Simulation summary

Compound & Case & Functional & Remark & Result \\
\hline
gas-phase reaction PtF6 → PtF5 + F & - & PBE0-D3(BJ) & not checked against measurements; spin-orbit coupling is treated only roughly & 298 K enthalpy of reaction 210.2 kJ mol⁻¹; reaction entropy ΔS at T = 298 K and p = 1 bar 170 J/(mol K) \\
amorphous In-Zn oxide (In:Zn = 1:1) & metal with a share of the trapped electrons at interstitial H (charge -1; with two electrons trapped on metals) & DFT (r2SCAN) & such values missed their lab check; a learned potential made the glass; some sites may ionize in a larger cell; most sites include a lasting rearrangement of the glass; most sites are probably less stable than at charge +1 & arithmetic mean of the unsigned ⁶⁷Zn quadrupole couplings C_Q (eQV_zz/h) at 6 such zinc sites 12.9 MHz; smallest magnitude of C_Q = e²qQ/h for ⁶⁷Zn among 6 sites where the species is Zn 8.4 MHz; 6-site maximum of the magnitude of C_Q = eQV_zz/h for Zn-67 where the atom in question is Zn 18.2 MHz; SD (1σ) of abs(C_Q) for ⁶⁷Zn over 6 Zn sites 3.7 MHz \\
gaseous BMe(O2CH) & name: (formato)(methyl)boron & ωB97M-V//ωB97X-D3(BJ) & not checked against measurements & IE_ad 7.05 eV \\
dissociation of adsorbed CCHC(C)O into adsorbed CCHCC and O on Ru(10-11) & - & rev-vdW-DF2 & this method missed its lab check & activation energy (E$_{a}$) relative to the adsorbed reactant state 1.14 eV \\
β-Si$_{3}$N$_{4}$(0001) (NH$_{2}$: 6.0 nm⁻², NH: 6.0 nm⁻²) & band of the antisymmetric Mo-F stretch of F bonded to Mo (mixed with the motion of the slab's own bonds; the higher in wavenumber of 2 such; 2 modes per cell) at the reacting site after the step N-MoF5* + NH3 → N-MoF4(NH2)* + HF (earlier: MoF6 binds at N-H and loses F as HF; one surface proton had also moved), cell area 1.5 nm² & DFT (PBEsol) & such values missed their lab check in r2SCAN+rVV10; the product may have lower forms; less sure, as it couples to atoms that were held & intensity-weighted band centre (harmonic) 541 1/cm \\
an isolated pair of neutral Ti and Y atoms & lowest electronic state found & scalar-relativistic r2SCAN & - & energy of the second-lowest electron configuration found relative to the lowest at r = 0.6 Å 0.49 eV; energy of the second-lowest electron configuration found relative to the lowest at r = 0.8 Å 0.92 eV; energy of the second-lowest electron configuration found relative to the lowest at r = 1 Å 0.05 eV; energy of the second-lowest electron configuration found relative to the lowest at r = 1.1 Å 0.45 eV; energy of the second-lowest electron configuration found relative to the lowest at r = 1.2 Å 0.04 eV; energy of the second-lowest electron configuration found relative to the lowest at r = 1.3 Å 0.35 eV \\
[CrO$_{2}$F(OH)] dissolved in water & T-4 geometry, singlet spin state & B3LYP-D4/C-PCM with no outer waters & - & largest harmonic wavenumber 3665 1/cm \\
densified glassy SiO$_{2}$ & one CO molecule, at the migration bottleneck of one glass model, inside a ring with 9 Si and 9 O members, centred 2.03 Å from the nearest atom before gas insertion, tightest contact 2.32 Å from guest C to host O & r2SCAN+rVV10 & not checked against measurements; the glass is a bond-switching model & permeation barrier (highest point on the lowest-barrier path through the glass, relative to the free gas) 1.14 eV; activation energy for diffusion, from the most stable site to the top of the easiest path through the glass 1.48 eV; zero-point vibrational energy correction to the permeation barrier height 0.06 eV \\